DFT results

According to r2SCAN+rVV10, a-HfO2–ZrO2–Ta2O5–Al2O3 (59.1 mol% HfO2, 27.3 mol% ZrO2, 8.5 mol% Ta2O5, 5.1 mol% Al2O3) (remark: a learned potential made the glass; this method failed its lab check; its conductivities tend to be low) has a Allen-Feldman thermal conductivity (600 K) of 1.02 W/(m K).
At the r2SCAN+rVV10 level, a-Ge31As19Se50 (at.%) (remark: a learned potential made the glass; this method failed its lab check; its conductivities tend to be low) shows a Allen-Feldman thermal conductivity (600 K) of 0.175 W/(m K).
At the r2SCAN+rVV10 level, a-Ge24Sb36Te26S14 (at.%) (remark: a learned potential made the glass; this method failed its lab check; its conductivities tend to be low) shows a Allen-Feldman thermal conductivity (100 K) of 0.147 W/(m K), a Allen-Feldman thermal conductivity (150 K) of 0.154 W/(m K), a Allen-Feldman thermal conductivity (200 K) of 0.156 W/(m K), a Allen-Feldman thermal conductivity (250 K) of 0.158 W/(m K), a Allen-Feldman thermal conductivity (400 K) of 0.159 W/(m K) and a Allen-Feldman thermal conductivity (500 K) of 0.159 W/(m K).
At the r2SCAN+rVV10 level, a-SiO2–CaO–P2O5 (56 mol% SiO2, 34.1 mol% CaO, 9.9 mol% P2O5) (remark: a learned potential made the glass; this method failed its lab check; its conductivities tend to be low) shows a Allen-Feldman thermal conductivity (100 K) of 0.412 W/(m K), a Allen-Feldman thermal conductivity (150 K) of 0.543 W/(m K), a Allen-Feldman thermal conductivity (200 K) of 0.628 W/(m K), a Allen-Feldman thermal conductivity (250 K) of 0.687 W/(m K), a Allen-Feldman thermal conductivity (400 K) of 0.791 W/(m K) and a Allen-Feldman thermal conductivity (500 K) of 0.829 W/(m K).
At the r2SCAN+rVV10 level, a-In2O3–SnO2–GeO2–ZrO2 (26.6 mol% In2O3, 34.2 mol% SnO2, 22.8 mol% GeO2, 16.5 mol% ZrO2) (remark: a learned potential made the glass; this method failed its lab check; its conductivities tend to be low) shows a Allen-Feldman thermal conductivity (600 K) of 0.887 W/(m K).
At the r2SCAN+rVV10 level, a-Si0.72Y0.28O0.78N0.72 (remark: a learned potential made the glass; this method failed its lab check; its conductivities tend to be low) shows a Allen-Feldman thermal conductivity (600 K) of 1.08 W/(m K).
According to r2SCAN+rVV10, amorphous Si29Te39S32 (remark: a learned potential made the glass; this method failed its lab check; its conductivities tend to be low) has a Allen-Feldman thermal conductivity (600 K) of 0.126 W/(m K).
According to r2SCAN+rVV10, a-In2O3–GeO2–SnO2–SiO2 (27.4 mol% In2O3, 28 mol% GeO2, 24.2 mol% SnO2, 20.4 mol% SiO2) (remark: a learned potential made the glass; this method failed its lab check; its conductivities tend to be low) has a Allen-Feldman thermal conductivity (100 K) of 0.385 W/(m K), a Allen-Feldman thermal conductivity (150 K) of 0.497 W/(m K), a Allen-Feldman thermal conductivity (200 K) of 0.571 W/(m K), a Allen-Feldman thermal conductivity (250 K) of 0.621 W/(m K), a Allen-Feldman thermal conductivity (400 K) of 0.700 W/(m K) and a Allen-Feldman thermal conductivity (500 K) of 0.724 W/(m K).
According to r2SCAN+rVV10, a-H22N6Si72 (1.981 g/cc) (remark: a learned potential made the glass; this method failed its lab check; its conductivities tend to be low) has a Allen-Feldman thermal conductivity (600 K) of 0.569 W/(m K).
According to r2SCAN+rVV10, a-Ga12Ge24Se64 (at.%) (remark: a learned potential made the glass; this method failed its lab check; its conductivities tend to be low) has a Allen-Feldman thermal conductivity (100 K) of 0.153 W/(m K), a Allen-Feldman thermal conductivity (150 K) of 0.165 W/(m K), a Allen-Feldman thermal conductivity (200 K) of 0.171 W/(m K), a Allen-Feldman thermal conductivity (250 K) of 0.174 W/(m K), a Allen-Feldman thermal conductivity (400 K) of 0.178 W/(m K) and a Allen-Feldman thermal conductivity (500 K) of 0.179 W/(m K).
According to r2SCAN+rVV10, a-Si0.63Ca0.37O0.62N0.67 (remark: a learned potential made the glass; this method failed its lab check; its conductivities tend to be low) has a Allen-Feldman thermal conductivity (100 K) of 0.436 W/(m K), a Allen-Feldman thermal conductivity (150 K) of 0.626 W/(m K), a Allen-Feldman thermal conductivity (200 K) of 0.759 W/(m K), a Allen-Feldman thermal conductivity (250 K) of 0.854 W/(m K), a Allen-Feldman thermal conductivity (400 K) of 1.02 W/(m K) and a Allen-Feldman thermal conductivity (500 K) of 1.07 W/(m K).
At the r2SCAN+rVV10 level, a-Al0.56Si0.44O1.59N0.08 (remark: a learned potential made the glass; this method failed its lab check; its conductivities tend to be low) shows a Allen-Feldman thermal conductivity (100 K) of 0.482 W/(m K), a Allen-Feldman thermal conductivity (150 K) of 0.722 W/(m K), a Allen-Feldman thermal conductivity (200 K) of 0.899 W/(m K), a Allen-Feldman thermal conductivity (250 K) of 1.03 W/(m K), a Allen-Feldman thermal conductivity (400 K) of 1.26 W/(m K) and a Allen-Feldman thermal conductivity (500 K) of 1.33 W/(m K).